DFT results

oxygen vacancy with incorporated nitrogen near the interface between amorphous HfO2 and the amorphous SiO2 beneath it (1.5 Å into the a-SiO2 from interface 1) was studied in HISS (remark: one site in one model; not checked against measurements), where its energy gain on capture of a free N atom (positive if bound) without change of the charge state +1 equals 4.35 eV, its energy gain on capture of a free N atom (positive if bound) without change of the charge state 0 equals 5.34 eV, its Eb(N) at EF = EV of a-HfO2 (vs. free N atom, Eb > 0 means bound) equals -0.12 eV, its detachment energy of nitrogen as a free atom when the Fermi level lies at midgap of amorphous HfO2 equals 4.67 eV and its energy released on binding a free N atom, with the Fermi level at the conduction-band minimum of amorphous HfO2 equals 9.54 eV. an O vacancy with added N near the interface of amorphous ZrO2 on amorphous SiO2 (1.2 Å into the amorphous ZrO2 from interface 1) was studied in DFT-HSE06 (remark: one site in one model; the defect moves or rebonds away from this site; a lower structure may be missing; not checked against measurements), where its detachment energy of nitrogen as a free atom when the Fermi level lies at midgap of amorphous ZrO2 equals 2.47 eV.